Calculated properties

HISS run on diamond cubic Si, Pt substitutional neighboring a B substitutional, net spin 0 μB at charge +1 and 1 μB at charge 0 (remark: such values missed their lab check) finished: lattice relaxation energy in charge state +1, starting from the relaxed structure of charge state 0 = 0.09 eV, electron–phonon coupling strength (Huang–Rhys factor) in charge state +1, from the geometry of charge state 0 = 4.5, ħΩ (charge +1, +1/0 configuration coordinate) = 21 meV, lattice relaxation energy in charge state 0, starting from the relaxed structure of charge state +1 = 0.10 eV, electron–phonon coupling strength (Huang–Rhys factor) in charge state 0, from the geometry of charge state +1 = 4.8, ħΩ (charge 0, +1/0 configuration coordinate) = 22 meV
HSE06 run on ordered Hf₀.₅Zr₀.₅O₂ in Pc, No. 7, O vacancy neighboring an O vacancy, on the O site with 2 Hf + 2 Zr neighbours at a mean 2.19 Å and the O site with 2 Hf + 2 Zr neighbours at a mean 2.19 Å, net spin 1 μB at charge +1 and 0 μB at charge 0, in a metastable form at charge +1 (remark: such values missed their lab check) finished: lattice relaxation energy in charge state +1, starting from the relaxed structure of charge state 0 = 0.76 eV, electron–phonon coupling strength (Huang–Rhys factor) in charge state +1, from the geometry of charge state 0 = 24, ħΩ (charge +1, +1/0 configuration coordinate) = 23 meV, lattice relaxation energy in charge state 0, starting from the relaxed structure of charge state +1 = 0.80 eV, electron–phonon coupling strength (Huang–Rhys factor) in charge state 0, from the geometry of charge state +1 = 24, ħΩ (charge 0, +1/0 configuration coordinate) = 25 meV
DD-r2SCAN run on 4H-SiC, H interstitial neighboring an O-on-C substitution, on the hexagonal site of C, net spin 0 μB at charge +3 and 1 μB at charge +2 (remark: one charge is never the lowest (negative U); the pair isn't bound at some charges; such values missed their lab check) finished: lattice relaxation energy in charge state +3, starting from the relaxed structure of charge state +2 = 0.96 eV, lattice relaxation energy in charge state +2, starting from the relaxed structure of charge state +3 = 0.84 eV
r2SCAN run on α-Al₂O₃, Pt-on-Al substitution, net spin 1 μB at charge +2 and 0 μB at charge +1 (remark: one charge would lose its carrier to a band; from an extrapolated curve; such values missed their lab check) finished: lattice relaxation energy in charge state +2, starting from the relaxed structure of charge state +1 = 0.66 eV, electron–phonon coupling strength (Huang–Rhys factor) in charge state +2, from the geometry of charge state +1 = 8.2
r2SCAN+rVV10 with HSE06 band edges run on Ge4Se3S in P-1, Ti on Ge's site, an ordered alloy, on the 2i site with 1 S + 2 Se neighbours at a mean 2.53 Å (remark: unreliable, as a larger cell changes the relaxation energy greatly; this method missed its lab check on levels) finished: lattice relaxation energy for electron capture by the +1 charge state = 0.20 eV, mean phonon energy of the q → q − 1 electron-capture transition with q = +1 = 21 meV
HSE06 run on rhombohedral LaAlO₃, Sb-on-Al substitution, net spin 1 μB at charge +1 and 0 μB at charge 0 (remark: one charge is never the lowest (negative U); such values missed their lab check) finished: lattice relaxation energy in charge state +1, starting from the relaxed structure of charge state 0 = 1.51 eV, electron–phonon coupling strength (Huang–Rhys factor) in charge state +1, from the geometry of charge state 0 = 60, ħΩ (charge +1, +1/0 configuration coordinate) = 21 meV, lattice relaxation energy in charge state 0, starting from the relaxed structure of charge state +1 = 1.81 eV, electron–phonon coupling strength (Huang–Rhys factor) in charge state 0, from the geometry of charge state +1 = 45, ħΩ (charge 0, +1/0 configuration coordinate) = 36 meV
r2SCAN run on monoclinic InGaZnO₄ in P2/m, No. 10, H interstitial neighboring an In vacancy, with its cations ordered, on the In site with 6 O neighbours at a mean 2.19 Å, net spin 2 μB at charge +2 and 1 μB at charge +1 (remark: the same atoms are lower as another defect; one charge would lose its carrier to a band; such values missed their lab check) finished: lattice relaxation energy in charge state +1, starting from the relaxed structure of charge state +2 = 1.54 eV
HSE06 run on monoclinic HfO₂ in P2₁/c, No. 14, Cu interstitial neighboring a La-on-Hf substitution, net spin 0 μB at charge 0 and 1 μB at charge -1, in a metastable form at charge 0 (remark: one charge is never the lowest (negative U); such values missed their lab check) finished: lattice relaxation energy in charge state 0, starting from the relaxed structure of charge state -1 = 1.27 eV, electron–phonon coupling strength (Huang–Rhys factor) in charge state 0, from the geometry of charge state -1 = 33, ħΩ (charge 0, 0/-1 configuration coordinate) = 33 meV, ħΩ (charge -1, 0/-1 configuration coordinate) = 30 meV
DD-r2SCAN run on zinc-blende GaAs in F4̄3m, No. 216, Ga-on-As antisite, net spin 3 μB at charge +1 and 2 μB at charge 0 (remark: the spin is unsure; such values missed their lab check) finished: lattice relaxation energy in charge state +1, starting from the relaxed structure of charge state 0 = 0.21 eV, electron–phonon coupling strength (Huang–Rhys factor) in charge state +1, from the geometry of charge state 0 = 13, ħΩ (charge +1, +1/0 configuration coordinate) = 16 meV, lattice relaxation energy in charge state 0, starting from the relaxed structure of charge state +1 = 0.26 eV, electron–phonon coupling strength (Huang–Rhys factor) in charge state 0, from the geometry of charge state +1 = 13, ħΩ (charge 0, +1/0 configuration coordinate) = 20 meV
DD-r2SCAN run on cubic BN, vanadium-on-B substitution, net spin 2 μB at charge 0 and 3 μB at charge -1 (remark: such values missed their lab check) finished: lattice relaxation energy in charge state 0, starting from the relaxed structure of charge state -1 = 0.55 eV, electron–phonon coupling strength (Huang–Rhys factor) in charge state 0, from the geometry of charge state -1 = 6.8, ħΩ (charge 0, 0/-1 configuration coordinate) = 69 meV, lattice relaxation energy in charge state -1, starting from the relaxed structure of charge state 0 = 0.53 eV, electron–phonon coupling strength (Huang–Rhys factor) in charge state -1, from the geometry of charge state 0 = 6.5, ħΩ (charge -1, 0/-1 configuration coordinate) = 68 meV
DD-r2SCAN run on zinc-blende InP in F4̄3m, No. 216, Pd-on-In substitution, net spin 2 μB at charge -1 and 1 μB at charge -2 (remark: the spin is unsure; such values missed their lab check) finished: lattice relaxation energy in charge state -1, starting from the relaxed structure of charge state -2 = 0.17 eV, electron–phonon coupling strength (Huang–Rhys factor) in charge state -1, from the geometry of charge state -2 = 13, ħΩ (charge -1, -1/-2 configuration coordinate) = 12 meV, lattice relaxation energy in charge state -2, starting from the relaxed structure of charge state -1 = 0.16 eV, electron–phonon coupling strength (Huang–Rhys factor) in charge state -2, from the geometry of charge state -1 = 12, ħΩ (charge -2, -1/-2 configuration coordinate) = 12 meV
DD-r2SCAN run on cubic Y2O3 in Ia-3, Cu on Y's site, on the Y site with 6 O neighbours at a mean 2.28 Å, net spin 1 μB at charge +1 and 2 μB at charge 0, in a metastable form at charge 0 (remark: such values missed their lab check) finished: lattice relaxation energy in charge state +1, starting from the relaxed structure of charge state 0 = 1.10 eV, electron–phonon coupling strength (Huang–Rhys factor) in charge state +1, from the geometry of charge state 0 = 24, ħΩ (charge +1, +1/0 configuration coordinate) = 41 meV, lattice relaxation energy in charge state 0, starting from the relaxed structure of charge state +1 = 1.41 eV, electron–phonon coupling strength (Huang–Rhys factor) in charge state 0, from the geometry of charge state +1 = 31, ħΩ (charge 0, +1/0 configuration coordinate) = 41 meV
DD-r2SCAN run on hexagonal GaN, Ga vacancy neighboring an Al-on-Ga substitution, net spin 3 μB at charge 0 and 2 μB at charge -1 (remark: the spin is unsure; such values missed their lab check) finished: lattice relaxation energy in charge state 0, starting from the relaxed structure of charge state -1 = 0.55 eV, electron–phonon coupling strength (Huang–Rhys factor) in charge state 0, from the geometry of charge state -1 = 13, ħΩ (charge 0, 0/-1 configuration coordinate) = 35 meV, lattice relaxation energy in charge state -1, starting from the relaxed structure of charge state 0 = 0.55 eV, electron–phonon coupling strength (Huang–Rhys factor) in charge state -1, from the geometry of charge state 0 = 13, ħΩ (charge -1, 0/-1 configuration coordinate) = 37 meV
DD-RSH-CAM run on c-BAs, Ir-on-B substitution (remark: unreliable, as a larger cell changes the relaxation energy greatly) finished: lattice relaxation energy for electron capture by the +1 charge state = 0.33 eV, mean phonon energy of the q → q − 1 electron-capture transition with q = +1 = 32 meV
DD-r2SCAN run on m-ZrO₂, As-on-O substitution, on the O site with 3 Zr neighbours at a mean 2.09 Å, net spin 1 μB at charge +6 and 0 μB at charge +5, in a metastable form at charge +6 (remark: it has rearranged away from the named sites; one charge is never the lowest (negative U); an unsure charge correction; such values missed their lab check) finished: lattice relaxation energy in charge state +6, starting from the relaxed structure of charge state +5 = 1.11 eV, electron–phonon coupling strength (Huang–Rhys factor) in charge state +6, from the geometry of charge state +5 = 25, ħΩ (charge +6, +6/+5 configuration coordinate) = 38 meV, lattice relaxation energy in charge state +5, starting from the relaxed structure of charge state +6 = 1.37 eV, electron–phonon coupling strength (Huang–Rhys factor) in charge state +5, from the geometry of charge state +6 = 31, ħΩ (charge +5, +6/+5 configuration coordinate) = 39 meV
HSE06 run on cubic C in Fd3̄m, No. 227, single vacancy neighboring an O substitutional, net spin 2 μB at charge 0 and 3 μB at charge -1 (remark: the spin is unsure; such values missed their lab check) finished: lattice relaxation energy in charge state 0, starting from the relaxed structure of charge state -1 = 0.97 eV, electron–phonon coupling strength (Huang–Rhys factor) in charge state 0, from the geometry of charge state -1 = 12, ħΩ (charge 0, 0/-1 configuration coordinate) = 83 meV, lattice relaxation energy in charge state -1, starting from the relaxed structure of charge state 0 = 1.41 eV, electron–phonon coupling strength (Huang–Rhys factor) in charge state -1, from the geometry of charge state 0 = 18, ħΩ (charge -1, 0/-1 configuration coordinate) = 78 meV